K2TlAcO4 (space group #10)
functional: r2SCAN shifted to the HSE06 gap
refractive index n for 589 nm light polarised almost normal to the a–b plane: 2.03
n(589 nm) at 4° from the a axis: 2.15
n (E ∥ b, λ = 589 nm): 2.17

Tl2Fe2Cl7 (space group #8)
functional: r2SCAN+U+rVV10
theoretical smallest direct gap: 2.20 eV
theoretical SOC-corrected band gap: 1.78 eV

YPd3Al2 (space group #194)
functional: DFT-r2SCAN
mean Y Bader volume: 14.9 Å^3
mean Pd Bader volume: 23.8 Å^3
mean Al Bader volume: 8.4 Å^3

CsScBr4 (space group #15)
functional: r2SCAN+rVV10
mean Cs Bader volume: 39.4 Å^3
mean Sc Bader volume: 10.5 Å^3
mean Br Bader volume: 39.0 Å^3

Cd2MnNbO6 (space group #12)
functional: r2SCAN+U
density-of-states mass of conduction electrons: 3.0 mₑ
effective density of states in the conduction band at 300 K: 1.3e+20 cm⁻³
energy difference from the first conduction band to the next with the same spin: 0.88 eV
hole effective mass m_h*: 1.2 mₑ
density-of-states mass m_d* for holes: 2.6 mₑ
effective DOS N_v (T = 300 K): 1.1e+20 cm⁻³

LaCo3Cu2 (space group #191)
functional: DFT-r2SCAN
λ_dip (reflectance): 680 nm
reflectance at the dip minimum: 55 %

Au2In2Bi (space group Cmc21)
functional: DFT-r2SCAN
theoretical bandgap: 0.00 eV

SrPtAs2 (space group #10)
functional: DFT-r2SCAN
platinum 5d occupation number per atom: 9.0
band center ε_5d − E_F of occupied Pt states: -3.79 eV
arsenic 4s occupation number per atom: 1.7
band center ε_4s − E_F of occupied As states: -11.40 eV
arsenic 4p occupation number per atom: 3.8
band center ε_4p − E_F of occupied As states: -3.60 eV

Ca8AuP5 (space group #82)
functional: DFT-r2SCAN
hole eff. mass (ab plane): 1.4 mₑ
hole effective mass along c: 1.6 mₑ

MnW3(PO4)6 (space group #146)
functional: r2SCAN+U
effective DOS N_v (T = 300 K): 1.2e+21 cm⁻³
energy offset ΔE to the next same-spin valence band: 0.00 eV
energy distance to the opposite-spin VBM: 2.12 eV

HfFe6Ge6 (space group P6/mmm)
functional: DFT-r2SCAN
germanium 4p occupation number per atom: 3.0
band center ε_4p − E_F of occupied Ge states: -4.20 eV

MgAgGa (space group I4mm)
functional: DFT-r2SCAN
R(450 nm): 74 %
R(550 nm): 64 %
R(633 nm): 68 %
R(650 nm): 69 %